First-principles data

formula; symmetry; system; method; result; measured
1T-SnSe2; P-3m1; +1.5% uniaxial strain along [1-100]; r²SCAN+D3(BJ); calculated minimum direct energy gap 1.394 eV; unstrained SnSe2 (CdI2 type (C6), P-3m1): smallest direct gap 1.62 eV (direct transition, optical absorption)
monoclinic CoPt₂Ni; No. 10; -; HSE06; "density of electronic states g(E) within roughly 0.2 eV on either side of the Fermi level 0.284 states/eV per atom; spin polarization near the Fermi level -3.28 %; max. atomic spin moment ms 2.257 μB"; -